Task: estimate the LDA result for Co2CaO4 (space group Cmcm) (-2.25% (001) biaxial strain) (remark: doubtful).
Answer: energy relative to the unstrained cell 10.14 meV/atom

Q: What does PBEsol give for Si5Ge2Sn3 (space group Cm) (+3% (001) biaxial strain, out-of-plane dimension fixed)?
A: The energy relative to the unstrained cell is 19.51 meV/atom and the mean in-plane stress, positive in tension is 4.102 GPa.

Q: What does r2SCAN give for sodium molybdate (space group Fd-3m) (+2% (001) biaxial strain)?
A: The energy relative to the unstrained cell is 3.836 meV/atom and the mean in-plane stress, positive in tension is 2.188 GPa.

Task: estimate the Stillinger-Weber (force field) result for HgCdS2 (space group R3m) (-1.2% (0001) biaxial strain).
Answer: energy relative to the unstrained cell 2.849 meV/atom and mean in-plane stress, positive in tension -1.554 GPa

Task: estimate the GFN1-xTB (tight binding) result for Ti3ScN4 (space group Pm-3m) (+2% (001) biaxial strain, out-of-plane dimension fixed).
Answer: energy relative to the unstrained cell 10.13 meV/atom and mean in-plane stress, positive in tension 7.281 GPa

Q: What does SevenNet-l3i5 (machine-learned potential) give for Pd5NiGe3 (space group Amm2) (-1.6% biaxial strain in the (001) plane)?
A: The energy relative to the unstrained cell is 2.983 meV/atom and the mean in-plane stress, positive in tension is -1.993 GPa.

Task: estimate the Tersoff (force field) result for wurtzite GaN (space group P63mc) (-1.5% uniaxial strain along [0001], other dimensions held).
Answer: energy relative to the unstrained cell 3.091 meV/atom and uniaxial stress, positive in tension -5.837 GPa

Q: What does LDA give for a two-dimensional crystal of molybdenum ditelluride (+3% uniaxial strain along the shortest lattice vector)?
A: The energy relative to the unstrained cell is 4.074 meV/atom and the uniaxial stress, positive in tension is 1.468 N/m.

Task: estimate the PBEsol result for Ge11Si (space group Cm) (+1% (010) biaxial strain).
Answer: energy relative to the unstrained cell 2.116 meV/atom and mean in-plane stress, positive in tension 1.464 GPa

Task: estimate the PET-OMat-S (machine-learned potential) result for GaAlIn2N4 (space group Cm) (+0.5% (100) biaxial strain).
Answer: energy relative to the unstrained cell 0.637 meV/atom and mean in-plane stress, positive in tension 1.502 GPa

Task: estimate the MACE-MPA-0 (machine-learned potential) result for γ′-Ni2Fe2N (+2.4% (001) biaxial strain, out-of-plane dimension fixed).
Answer: energy relative to the unstrained cell 11.46 meV/atom and mean in-plane stress, positive in tension 7.226 GPa

Task: estimate the r2SCAN result for disilicon dinitride oxide (space group Cmc2_1) (-1% (100) biaxial strain).
Answer: energy relative to the unstrained cell 2.380 meV/atom and mean in-plane stress, positive in tension -2.977 GPa

Q: What does PBE give for InGaCu2Se4 (space group I-4) (+1.2% (001) biaxial strain) (remark: doubtful: it includes the strain energy of another functional's geometry)?
A: The energy relative to the unstrained cell is -3.996 meV/atom.

Q: What does RPBE give for Zn2SeTe (space group R3m) (uniaxial strain ∥ [0001]: +1%)?
A: The energy relative to the unstrained cell is 0.665 meV/atom and the uniaxial stress, positive in tension is 0.709 GPa.

Q: What does MACE-MPA-0 (machine-learned potential) give for InScGaAlO6 (space group R3) (+0.75% uniaxial strain along [0001])?
A: The energy relative to the unstrained cell is 0.459 meV/atom and the uniaxial stress, positive in tension is 1.821 GPa.

Q: What does LDA give for SrZrN2 (space group R-3m) (-1.6% biaxial strain in the (0001) plane)?
A: The energy relative to the unstrained cell is 9.538 meV/atom and the mean in-plane stress, positive in tension is -6.666 GPa.

Q: What does PBE+D3(BJ) give for P-gold monobromide (+1.6% (001) biaxial strain)?
A: The energy relative to the unstrained cell is 0.993 meV/atom and the mean in-plane stress, positive in tension is 0.365 GPa.

Task: estimate the PET-OMat-S (machine-learned potential) result for TaNb2VO8 (space group Cmm2) (-1.5% (001) biaxial strain, out-of-plane dimension fixed).
Answer: energy relative to the unstrained cell 7.563 meV/atom and mean in-plane stress, positive in tension -6.783 GPa

Task: estimate the GFN1-xTB (tight binding) result for InAl3P4 (space group Amm2) (ε = +2.25% along [100], all other strain components zero).
Answer: energy relative to the unstrained cell 4.071 meV/atom and uniaxial stress, positive in tension 2.479 GPa

Q: What does PBE give for a two-dimensional crystal of NbBiS2Se2 (isotropic in-plane strain of +4.5%)?
A: The energy relative to the unstrained cell is 30.88 meV/atom and the mean in-plane stress, positive in tension is 2.212 N/m.

Task: estimate the r2SCAN+D3(BJ) result for Sn5S3Se7 (space group P3m1) (+3% (0001) biaxial strain, out-of-plane dimension fixed).
Answer: energy relative to the unstrained cell 19.39 meV/atom and mean in-plane stress, positive in tension 3.888 GPa

Task: estimate the PBEsol result for In3AlP4 (space group R3m) (+1% biaxial strain in the (0001) plane).
Answer: energy relative to the unstrained cell 2.160 meV/atom and mean in-plane stress, positive in tension 1.441 GPa

Q: What does CHGNet 0.3.0 (machine-learned potential) give for FeB-type titanium monoboride (+1% (100) biaxial strain)?
A: The energy relative to the unstrained cell is 1.605 meV/atom and the mean in-plane stress, positive in tension is 2.385 GPa.

Task: estimate the PBE+D3(BJ) result for alpha-cristobalite germanium oxide (-0.8% (110) biaxial strain).
Answer: energy relative to the unstrained cell 0.342 meV/atom and mean in-plane stress, positive in tension -0.382 GPa

Task: estimate the rigid-ion Morse (force field) result for ZnMgO2 (space group P3m1) (-2% (10-10) biaxial strain).
Answer: energy relative to the unstrained cell 3.770 meV/atom and mean in-plane stress, positive in tension -2.491 GPa

Q: What does PBE give for Ba4Zn2AsPBi2 (space group Cm) (+1.5% (001) biaxial strain)?
A: The energy relative to the unstrained cell is 2.193 meV/atom and the mean in-plane stress, positive in tension is 0.827 GPa.

Task: estimate the rigid-ion Morse (force field) result for TiZrBa2O6 (space group Fm-3m) (+0.5% (001) biaxial strain).
Answer: energy relative to the unstrained cell 0.569 meV/atom and mean in-plane stress, positive in tension 1.318 GPa

Q: What does PET-OMAD-S (machine-learned potential) give for AuSn8Sb (space group C222) (+0.75% biaxial strain in the (001) plane)?
A: The energy relative to the unstrained cell is 0.552 meV/atom and the mean in-plane stress, positive in tension is 0.422 GPa.

Q: What does PET-OMAD-S+D3(BJ) (machine-learned potential) give for HgZnSeTe (space group R3m) (+1.2% biaxial strain in the (0001) plane)?
A: The energy relative to the unstrained cell is 2.357 meV/atom and the mean in-plane stress, positive in tension is 1.103 GPa.

Q: What does PET-OMat-S+D3(BJ) (machine-learned potential) give for AlGaP2 (space group P3m1) (uniaxial strain ∥ [11-20]: -1%)?
A: The energy relative to the unstrained cell is 0.865 meV/atom and the uniaxial stress, positive in tension is -1.351 GPa.

Q: What does PBEsol give for NbTaO5 (space group Cm) (shear strain of +6.75% between the [100] and [010] directions)?
A: The energy relative to the unstrained cell is 3.708 meV/atom and the shear stress is 1.283 GPa.

Q: What does PBEsol give for zinc blende ZnS (space group F-43m) (-0.75% (110) biaxial strain)?
A: The energy relative to the unstrained cell is 1.154 meV/atom and the mean in-plane stress, positive in tension is -1.115 GPa.